Formula & Space group & Method & Result \\
\hline
Ca₃Au₂Zn & P4/mmm, tetragonal & r2SCAN & nearest neighbours (Ca–Au) 3.10 Å; nearest neighbours (Ca–Zn) 3.16 Å \\
Ti₂CoCu & Fm-3m, cubic & r2SCAN & nearest neighbours (Ti–Co) 2.62 Å; nearest neighbours (Ti–Cu) 2.62 Å \\
Ba9Pt2Au4 & P-3c1 & r2SCAN & nearest neighbours (Ba–Pt) 3.13 Å; nearest neighbours (Ba–Au) 3.30 Å \\
LaYMo₂Si₂C & Cm, monoclinic & r2SCAN & nearest neighbours (Mo–C) 2.02 Å; nearest neighbours (Mo–Si) 2.53 Å; nearest neighbours (Si–Si) 2.55 Å; nearest neighbours (Y–C) 2.60 Å; nearest neighbours (La–C) 2.74 Å \\
La2Ir7 & P63/mmc & r2SCAN & nearest neighbours (Ir–Ir) 2.61 Å; nearest neighbours (La–Ir) 3.10 Å \\
GeTeSe & Pmm2, orthorhombic & r²SCAN+rVV10 & nearest neighbours (Ge–Se) 2.41 Å; nearest neighbours (Ge–Te) 2.61 Å \\
ZrMnZn17 & R3m & r2SCAN & nearest neighbours (Zn–Zn) 2.45 Å; nearest neighbours (Mn–Zn) 2.80 Å; nearest neighbours (Zr–Zn) 3.03 Å \\
NiCuAu₆ & I4/mmm, tetragonal & r2SCAN & nearest neighbours (Cu–Au) 2.64 Å; nearest neighbours (Ni–Au) 2.64 Å; nearest neighbours (Au–Au) 2.90 Å \\
AlTaO₄ & P2₁/c, monoclinic & r2SCAN & nearest neighbours (Al–O) 1.89 Å; nearest neighbours (Ta–O) 1.96 Å \\
CsSb(AsO₄)₂ & P-3, trigonal & r2SCAN & nearest neighbours (As–O) 1.63 Å; nearest neighbours (Sb–O) 1.97 Å; nearest neighbours (Cs–O) 3.17 Å \\
Sc3TiCo2 & Cmcm & r2SCAN & nearest neighbours (Ti–Co) 2.52 Å; nearest neighbours (Sc–Co) 2.67 Å \\
MgFeRu₂C & P4/mmm, tetragonal & r2SCAN & nearest neighbours (Fe–C) 1.91 Å; nearest neighbours (Ru–C) 2.03 Å; nearest neighbours (Mg–Ru) 2.79 Å \\
Sc3BBi & Pm-3m & r2SCAN & nearest neighbours (Sc–B) 2.34 Å; nearest neighbours (Sc–Bi) 3.31 Å \\
Rh₂Ge₃ & C2/m, monoclinic & r2SCAN & nearest neighbours (Rh–Ge) 2.44 Å \\
Ni₂RhZn & I4/mmm, tetragonal & r2SCAN & nearest neighbours (Ni–Ni) 2.57 Å; nearest neighbours (Rh–Zn) 2.57 Å \\
Na₂TlIn₃I₆ & C2/m, monoclinic & r²SCAN+rVV10 & nearest neighbours (Na–I) 3.17 Å; nearest neighbours (In–I) 3.31 Å; nearest neighbours (Tl–I) 3.41 Å \\